First-principles data

formula  symmetry  system  functional  density of electronic states g(E) within roughly 0.4 eV on either side of the Fermi level [states/eV per atom]
Sc4AgZn2In  R-3m  -  AM05  0.874
trigonal BaLaAu2Zn2  P-3m1  Al atom occupying a Zn lattice site (Al_Zn), 1 in 8  r²SCAN+SOC  0.672
orthorhombic La2Ag4ZnAl3  C222  -  optB88-vdW  0.675
rhombohedral Ta5NbN3  R3  Ti atom occupying a Ta lattice site (Ti_Ta) (site 3 of 3), 1 in 20  r2SCAN  0.406